GaAl2P3 (Imm2) (-2% uniaxial strain along [100]) was studied in r²SCAN, where its longest Al–neighbour distance in the first coordination sphere equals 2.366 angstrom and its average transverse strain equals 0.470 %. RuAl2 (Fddd) (-1.5% uniaxial strain along [010]) was studied in HSE06, where its longest Al–neighbour distance in the first coordination sphere equals 2.709 angstrom and its average transverse strain equals 0.251 %. Within rev-vdW-DF2, AlBN2 (Cm) (-0.5% isotropic strain within the (010) plane) is found to have a longest Al–neighbour distance in the first coordination sphere of 2.118 angstrom and a (010) out-of-plane strain of 0.113 %. ordered In0.25Al0.75N (Amm2) (-1.6% [100] uniaxial strain) was studied in r²SCAN, where its longest Al–neighbour distance in the first coordination sphere equals 1.978 angstrom and its average transverse strain equals 0.395 %. InAlAsSb (Pmm2) (at 2 GPa) was studied in r²SCAN, where its longest Al–neighbour distance in the first coordination sphere equals 2.628 angstrom and its volume change equals -3.217 %. Within r²SCAN, ordered Sc0.25In0.5Al0.25N (Amm2) (under 15 GPa pressure) is found to have a longest Al–neighbour distance in the first coordination sphere of 1.924 angstrom and a volume change of -7.935 %. Within HSE06, ordered In0.8Al0.2P0.8As0.2 (Imm2) (+1.5% isotropic strain within the (010) plane) is found to have a longest Al–neighbour distance in the first coordination sphere of 2.481 angstrom and a (010) out-of-plane strain of -0.931 %. Within r²SCAN, Sc3Hf2AlRh6 (Immm) is found to have a longest Al–neighbour distance in the first coordination sphere of 2.773 angstrom. NiAl3 (C2/m) (-1% [100] uniaxial strain) was studied in r²SCAN, where its longest Al–neighbour distance in the first coordination sphere equals 2.787 angstrom and its average transverse strain equals 0.449 %. Within r²SCAN, Al3N2P (Imm2) (+1.6% isotropic strain within the (001) plane) is found to have a longest Al–neighbour distance in the first coordination sphere of 1.965 angstrom and a (001) out-of-plane strain of -1.855 %. Within r²SCAN, AlInSbBi (Pmm2) (-2.4% isotropic strain within the (010) plane) is found to have a longest Al–neighbour distance in the first coordination sphere of 2.747 angstrom and a (010) out-of-plane strain of 1.568 %. Within HSE06, Al5Sb3As2 (Cm) (+2.25% biaxial strain in the (001) plane) is found to have a longest Al–neighbour distance in the first coordination sphere of 2.696 angstrom and a (001) out-of-plane strain of -1.714 %. Within r²SCAN, ordered Sc0.25Ga0.25Al0.5N (Cmmm) (+2% isotropic strain within the (100) plane) is found to have a longest Al–neighbour distance in the first coordination sphere of 2.149 angstrom and a (100) out-of-plane strain of -0.801 %. Within r²SCAN, Al3P2As (Imm2) (at 3 GPa) is found to have a longest Al–neighbour distance in the first coordination sphere of 2.425 angstrom and a volume change of -3.208 %. InAl2P3 (Imm2) (under 4 GPa pressure) was studied in r²SCAN, where its longest Al–neighbour distance in the first coordination sphere equals 2.349 angstrom and its volume change equals -4.290 %. Within r²SCAN, WAlO4 (Cmmm) (-1% isotropic strain within the (001) plane) is found to have a longest Al–neighbour distance in the first coordination sphere of 1.890 angstrom and a (001) out-of-plane strain of 0.697 %. Al2Te3 (Cc) (under 0.5 GPa pressure) was studied in r²SCAN, where its longest Al–neighbour distance in the first coordination sphere equals 2.679 angstrom and its volume change equals -1.753 %. Al4SiC4 (P63mc) (+2.25% uniaxial strain along [11-20]) was studied in r²SCAN (remark: doubtful: a label or description may not fit the structure that was computed), where its longest Al–neighbour distance in the first coordination sphere equals 2.177 angstrom. Within r²SCAN, Ag2Cu3Al2 (C2/m) (-3% [001] uniaxial strain) is found to have a longest Al–neighbour distance in the first coordination sphere of 3.033 angstrom and an average transverse strain of 1.445 %. Within r²SCAN, ordered Ga0.5Al0.5P0.5Sb0.5 (Pmm2) (+3% isotropic strain within the (010) plane) is found to have a longest Al–neighbour distance in the first coordination sphere of 2.674 angstrom and a (010) out-of-plane strain of -1.398 %. Ga5AlN6 (Cmmm) (+1% biaxial strain in the (001) plane) was studied in r²SCAN, where its longest Al–neighbour distance in the first coordination sphere equals 2.116 angstrom and its (001) out-of-plane strain equals -0.936 %. ordered In0.75Al0.25P0.75As0.25 (Amm2) (+1.2% isotropic strain within the (010) plane) was studied in r²SCAN, where its longest Al–neighbour distance in the first coordination sphere equals 2.514 angstrom and its (010) out-of-plane strain equals -0.762 %. Within r²SCAN, AlB2N3 (Imm2) (-0.5% [010] uniaxial strain) is found to have a longest Al–neighbour distance in the first coordination sphere of 1.861 angstrom and an average transverse strain of 0.100 %. Within r²SCAN, ordered Sc0.25Al0.75N (Amm2) (under 10 GPa pressure) is found to have a longest Al–neighbour distance in the first coordination sphere of 1.932 angstrom and a volume change of -4.712 %.